Calculated properties

A Ga self-interstitial in monoclinic IGZO (InGaZnO4) (P2/m) (ordered cations, spin moment of 1 μB in the +2 charge state and 0 μB in the +1 charge state, with the +1 state in a metastable geometry) was studied in HSE06 (remark: one charge is never the lowest (negative U); the same atoms are lower as another defect; from an extrapolated curve; such values missed their lab check), where its Franck–Condon shift dFC in charge state +1, from the geometry of charge state +2 equals 0.61 eV and its Huang–Rhys factor on the q = +1 potential energy surface, starting from the q = +2 structure equals 13.

Within LDA + Kubo-Greenwood on PBEsol geometries, antisite disorder in Al3Ti (I4/mmm) (D022 structure, long-range order parameter 0.50, where 1 is ordered and 0 random, atoms at rest, averaged over directions) (remark: not checked against measurements; a cell changed shape, which a film might not allow) is found to have a ρ_res of 145 μΩ·cm.

Within r2SCAN, cleavage fracture on (010) planes in orthorhombic nickel monosilicide (NiSi) (Pnma) (MnP-type, b < a < c, cleaved between atomic layers 1.67 Å apart, both faces terminated by Ni and Si) is found to have a normal traction Tn at rigid opening δ = 1.4 Å of 15.9 GPa, a normal traction Tn at rigid opening δ = 1.9 Å of 7.17 GPa, a normal traction Tn at rigid opening δ = 2.6 Å of 2.83 GPa and a normal traction Tn at rigid opening δ = 3.6 Å of 0.62 GPa.

Within B2GP-PLYP-D3(BJ)//ωB97X-D3(BJ), gaseous (CF3)2CHOH (name: hexafluoroisopropanol) (remark: not checked against measurements; an electronic state is unsure) is found to have a vertical detachment energy of the rearranged negative ion of 5.10 eV.

Within ωB97M-V//ωB97X-D3(BJ), gaseous AsH(NHMe) (name: hydrido(methylamido)arsenic) (remark: not checked against measurements) is found to have an electron affinity (adiabatic) of 0.85 eV.

the reaction Rh(EtCp)(cod)(g) + 15 HCOOH(g) → Rh(s) + 30 CO(g) + 51/2 H2(g) (cod: 1,5-cyclooctadiene) was studied in ωB97M(2) with measured sublimation enthalpies (remark: the same calculation in ωB97M-V missed its lab check), where its ΔH(298 K) of reaction equals 23.74 eV.

Within r2SCAN+rVV10, a 3-atom Ta cluster on hydroxylated α-Al2O3(0001), with 15.3 bridging OH per nm² (lowest flat-lying form) is found to have a minimum Ta–Ta distance within the cluster of 2.40 Å, a min. distance to a surface oxygen atom of 2.20 Å, a cluster net charge from Bader analysis of 0.35 e, a sum of the Hirshfeld spin moments of the cluster atoms of 2.3 Bohr magnetons and an adhesion energy from a single-point free-cluster reference at the supported geometry (positive if bound) of 2.57 eV.

Within PBEsol, Al-substituted Pbca ZrO2 (antipolar orthorhombic), Al/(all cations) = 6.25%, compensating O vacancy site fraction = 1.56% (epitaxially strained to the (111) plane of the polar phase at +3% biaxial strain, in its own lowest-energy orientation, single Zr30Al2O63 SQS) (remark: not checked against measurements) is found to have a shortest lattice parameter of the pseudocubic cell of 5.093 Å, an intermediate pseudocubic lattice constant of 5.110 Å and a largest of the three pseudocubic cell lengths of 5.302 Å.

Within HSE06 on r2SCAN+rVV10 geometries, Lu-Nb co-doped m-HfO2 (P21/c), 12.5 cat% Lu and 12.5 cat% Nb (zero stress, one Hf24Lu4Nb4O64 special quasirandom structure (SQS)) (remark: not checked against measurements) is found to have a ΔE relative to the polar Pca2_1 phase of -53.7 meV per formula unit.

Within HSE06, Hf-site Co in baddeleyite-type hafnia (net spin moment: 4 μB for charge -1, 3 μB for charge -2) (remark: the host also self-traps holes; such values missed their lab check) is found to have a free-to-bound emission linewidth at 0 K (hole capture in charge state -2) of 0.51 eV.

The reaction GeH4(g) → GeH3* + H* (dissociative adsorption) at neighbouring atoms of two dimers in one row (bare Si and bare Si) on otherwise hydrogen-covered silicon (001)-(2×1) surface (in-plane supercell area 2.36 nm²) was studied in transition-state theory on HSE06-D3(BJ)//r2SCAN+rVV10 (remark: r2SCAN+rVV10 missed its lab check on barriers; the saddle may be that of another motion), where its base-10 logarithm of the per-site rate (s⁻¹, per free site) of barrier crossing from the gas at 1 Torr and 400 °C equals 4.1, its base-10 logarithm of the per-site rate (s⁻¹, per free site) of barrier crossing from the gas at 1 Torr and 600 °C equals 3.9, its base-10 logarithm of the per-site rate (s⁻¹, per free site) of barrier crossing from the gas at 1 Torr and 800 °C equals 3.8 and its base-10 logarithm of the per-site rate (s⁻¹, per free site) of barrier crossing from the gas at 1 Torr and 1000 °C equals 3.8.

The reaction O-H* + Ru(EtCp)2 → O-Ru(EtCp)* + EtCpH (Ru(EtCp)2 = bis(ethylcyclopentadienyl)ruthenium) at a full inhibitor layer of trimethoxy(propyl)silane (bound by Si(nPr)(OMe)3 + H* → SiC5H13O2* + CH4O; 2.0 per nm²) on a-WO3 surface (4.1 OH nm⁻²) representing the native oxide of tungsten (supercell area 1.46 nm², p_gas = 10 Pa) was studied in transition-state theory on HSE06-D3(BJ)//r2SCAN+rVV10 (remark: not checked against measurements; a surface atom is drawn up, over an unknown barrier; no saddle was found; one patch of a glass that a learned potential made; the products lie above the transition state; with estimated vibrations), where its log10 of the site-normalised net rate (s⁻¹) at 150 °C, parallel reactions not considered equals -30.0, its log10 of the site-normalised net rate (s⁻¹) at 250 °C, parallel reactions not considered equals -24.5 and its log10 of the site-normalised net rate (s⁻¹) at 350 °C, parallel reactions not considered equals -20.8.

Within r2SCAN, a neutral vacant N site in cubic hafnium mononitride (HfN) (Fm-3m) (Δμ_N = 0 relative to the pure element) (remark: not checked against measurements) is found to have a defect formation enthalpy ΔHf of 3.31 eV.

the reaction Ru(EtCp)2* → Ru(EtCp)* + (EtCp)* on Ru(10-11) was studied in harmonic transition-state theory on RPBE//rev-vdW-DF2 (remark: the saddle is mainly another motion than the bond's breaking), where its common logarithm of the rate constant of the back reaction in s⁻¹ per site, at 300 °C and unit coverages equals -18.5 and its log10 of the reaction probability per gas-surface collision at 300 °C equals -21.0.

Within rev-vdW-DF2, Mo((CH3)3CN)(N(CH3)2)2 adsorbed on Mo(110) precovered with 9.1 O per nm² (slab cell with a surface area of 1.75 nm²) is found to have a r_max(C–N), adsorbate-internal bonds of 1.51 Å.

single Ta atom on freestanding monolayer 1H-WSe2 with one W and three adjacent Se atoms removed from the upper face (relaxed adsorption geometry, approach from above, periodic sheet of 77 atoms) was studied in r2SCAN+rVV10, where its E_HOMO vs. vacuum level on the side with the atom equals -5.07 eV and its LUMO energy relative to the vacuum level on the atom's side equals -4.76 eV.

Within LC-ωPBE-D3(BJ)/SMD//B3LYP-D4, the aqueous cleavage of the Si-O bond of Si(OH)2-O in the ring Si(OH)2O(SiH2O)2 (a cluster model of strained SiO2) by water (extra explicit H2O: 3, medium: pure water, mechanism: associative) (remark: this method missed its lab check; the change with temperature is unreliable) is found to have a decadic logarithm of the Eyring–Polanyi rate per bond in s⁻¹ at 80 °C in neat water of -0.7 and a decadic logarithm of the Eyring–Polanyi rate per bond in s⁻¹ at 160 °C in neat water of 0.1.

An O atom (bonded to 2 In and 1 Ga; 2.94 Å from the defect) at interstitial H (charge -1; as H on metal; nearest metals Ga at 1.6 Å, Ga at 2.5 Å, Ga at 2.5 Å, In at 2.9 Å and Ga at 3.2 Å) in amorphous indium gallium oxide with an atomic In:Ga ratio of 1:1 was studied in r2SCAN (remark: not checked against measurements; a learned potential made the glass; usually not the lowest form at this charge; without the cell's charged background, about 0.2 eV higher per unit of positive charge; with the core hole its sign may differ), where its initial-state ΔBE(O 1s) vs. the O mean in the defect-free film equals -0.15 eV and its initial-state O 1s core-level binding energy shift relative to the same atom in the defect-free structure equals 0.11 eV.

atomic C adsorbed on Si-terminated RhSi(011) (MnP structure type, axes b < a < c) (slab cell with a surface area of 1.58 nm²) was studied in r2SCAN+rVV10//rev-vdW-DF2 (remark: not checked against measurements; the surface itself rearranges; lies above a mixture of thinner and denser layers in rev-vdW-DF2), where its integral formation energy per adsorbate at 5.1 nm⁻², CH4(g)/H2(g) references equals 3.17 eV and its integral formation energy per adsorbate at 7.6 nm⁻², CH4(g)/H2(g) references equals 3.22 eV.

the silicon nitride wet-etch step in which H2O cleaves the Si-N bond of the model cluster Si(OH)3-NH2 in aqueous solution (extra explicit H2O: 4, medium: pure water, mechanism: associative) was studied in ωB97M-V/C-PCM//B3LYP-D4 (remark: this method missed its lab check; the change with temperature is unreliable; ωB97M-V's Si-N barriers are far below those from measured etch rates), where its decadic logarithm of the Eyring–Polanyi rate per bond in s⁻¹ at 80 °C in neat water equals 2.6 and its decadic logarithm of the Eyring–Polanyi rate per bond in s⁻¹ at 160 °C in neat water equals 2.5.

an extra O atom in amorphous Ru70Ta30 (in one cell, at the most stable site, with nearby atoms Ta 2.10, Ta 2.16, Ta 2.16, Ta 2.18, Ru 2.28 Å away) was studied in r2SCAN (remark: a most stable site has a host atom moved to another place, and a lower one may have been missed; a learned potential made the glass), where its lowest of the three local vibrational mode (LVM) frequencies of O in the frozen host equals 356 cm-1, its frozen-host O vibrational frequency ν2 (second of three in ascending order) equals 420 cm-1 and its oxygen vibrational wavenumber in the fixed host (highest of three modes) equals 475 cm-1.

Within HSE06-D3(BJ)//r2SCAN+rVV10 with a ωB97M-V cluster correction, the reaction N-H* + SiCl4 → N-SiCl3* + HCl (first ligand exchange) on (101) face of α-cristobalite (SiO2) bearing 4.9 NH2 per square nanometre (A_cell = 1.63 nm²) (remark: not checked against measurements; the surface is metastable, as it has a lower form) is found to have an E(pre-reaction complex) − E(surface) − E(gas-phase reactant) of -0.49 eV, a reaction energy with reactants and products at infinite separation of -0.24 eV, a reaction energy ΔEr before product desorption, referenced to the separated reactants of -0.41 eV and a desorption energy of the gas-phase product of 0.17 eV.

Within binary-encounter-Bethe (BEB) theory on Hartree-Fock orbitals with an ωB97M-V threshold, gaseous Zr(CH2SiMe3)Cl3 (name: trichloro(trimethylsilylmethyl)zirconium) (remark: not checked against measurements; Hartree-Fock's electronic state may differ from DFT's) is found to have a total cross section for ionization by electron impact at 10 eV of 0.0393 Å², a total cross section for ionization by electron impact at 12 eV of 0.341 Å², a total cross section for ionization by electron impact at 15 eV of 2.59 Å², a total cross section for ionization by electron impact at 20 eV of 9.20 Å², a total cross section for ionization by electron impact at 30 eV of 18.1 Å² and a total cross section for ionization by electron impact at 50 eV of 25.2 Å².

the gas-phase dissociative electron attachment e⁻ + IrBr(CO)3 → IrBr(CO)2⁻ + CO was studied in ωB97M-V//ωB97X-D3(BJ) (remark: not checked against measurements), where its thermochemical threshold at 0 K equals -0.59 eV.

a single Mo atom adsorbed at the B step edge (triangular microfacet) of Au(111) was studied in transition-state theory on RPBE with r2SCAN+rVV10's prefactor (remark: the same calculation in r2SCAN+rVV10 missed its lab check on barriers; the adatom is metastable, as it's lower once it enters or rearranges the surface), where its terrace hopping rate per path at 25 °C equals 2.2e+10 s⁻¹ and its terrace hopping rate per path at 100 °C equals 4.9e+10 s⁻¹.

The reaction Hf(MeCp)2Me(OMe) → Hf(MeCp)2(OMe)* + Me* (Hf(MeCp)2Me(OMe) = methoxo(methyl)bis(methylcyclopentadienyl)hafnium) at a full inhibitor layer of butylphosphonic acid (bound by BuPO3H2 → PC4H10O3* + ½ H2; 5.4 per nm²) on pristine W(110) (supercell area 1.48 nm², p_gas = 10 Pa) was studied in transition-state theory on rev-vdW-DF2//r2SCAN+rVV10 (remark: not checked against measurements; a surface atom is drawn up, over an unknown barrier; from a constrained structure, not a true saddle; its electronic state is in doubt; the inhibitors move aside, over an unknown barrier; with estimated vibrations), where its log10 of the surface reaction rate constant relative to the adsorbed state, k in s⁻¹, T = 250 °C equals -105.1.

Within HSE06, a near-interfacial (V_O + NH) defect in a-SiO2/a-InGaZnO4 heterostructure model 2 (depth in a-InGaZnO4 = 1.3 Å, relative to interface 2) (remark: one site in one model; this method missed its lab check) is found to have an isotropic N-14 hyperfine coupling constant of the atom with the largest spin density, charge state +1 of 25.5 MHz.

bond scission in MoI2* yielding MoI* + I* on hexagonal MoSi2(10-11) terminated by Si atoms was studied in harmonic transition-state theory on RPBE//rev-vdW-DF2 (remark: the surface itself rearranges), where its log10 k_fwd (s⁻¹) at 200 °C equals 8.7, its log10 k_fwd (s⁻¹) at 300 °C equals 9.3, its log10 k_fwd (s⁻¹) at 400 °C equals 9.7 and its common logarithm of the rate constant of the back reaction in s⁻¹ per site, at 300 °C and unit coverages equals 7.9.

Within RPBE + dilute-defect thermodynamics, antisite Ni on the Al sublattice in cubic nickel monoaluminide (NiAl) (Pm-3m) (remark: not checked against measurements) is found to have an effective defect formation energy in the stoichiometric compound at low temperature of 0.60 eV.

Within one-shot HSE06 on r2SCAN+rVV10 orbitals and geometries, a free-standing (101) film of 4 cation layers cut from anatase (I41/amd) TiO2 (2×1 cell, with 2 NH3 taken up on each face per 39 Å² cell) (remark: not checked against measurements; sensitive to the arrangement of H) is found to have an ionization energy shift with respect to the bare film (referenced to the bulk band edge, average of both faces) of -3.01 eV.

Within optB88-vdW//rev-vdW-DF2, the reaction SiI2CH3* → CH3* + SiI2* on Si-terminated TaSi2(10-12) (remark: the same calculation in rev-vdW-DF2 missed its lab check) is found to have an activation energy (Ea) relative to the adsorbed reactant state of 1.08 eV.

Within PBEsol, wurtzite ZnO with Mg on 58.3% of the cation sites (stress-free, one quasi-random Mg28Zn20O48 cell, uniform polarization reversal through the layered hexagonal structure) (remark: not checked against measurements) is found to have a polarization switching barrier of 26.5 meV per formula unit and an energy offset of the reversed-polarization state from the starting state, without dopant migration of -0.1 meV per formula unit.